When a vacancy of Si next to interstitial F in diamond cubic Si (Fd-3m) (charge -1, Cs symmetry, local vibrational mode: the only one, mainly a stretch of Si-F) is calculated with PBEsol at r2SCAN's lattice (remark: the ground state's spin is unsure), the harmonic wavenumber (64-site cell, one k-point) is 719 cm-1.

When the band of the rock of NH2 bonded to Si (one mode per cell) at the reacting site before the step N-H* + SiMe3(NMe2) → N-SiMe3* + HNMe2 on NH2-terminated α-cristobalite SiO2(101) (4.9 NH2/nm²) (1.6 nm² cell) is calculated with r2SCAN+rVV10 (remark: such values missed their lab check in r2SCAN+rVV10; one of several forms of this termination), the harmonic wavenumber is 914 cm-1 and the harmonic wavenumber with D in place of H is 764 cm-1.

We ran HSE06 at r2SCAN's lattice on oxygen at an interstitial site paired with beryllium on the silicon site (O(i)–Be(Si)) in 4H-silicon carbide (4H polytype, charge -2, Cs symmetry, local vibrational mode: the 3rd highest of 5, mostly of atoms other than the defect's O and Be, in a phonon gap) (remark: its lab check passed, but had no case like this) and found that its harmonic wavenumber is 701 cm-1.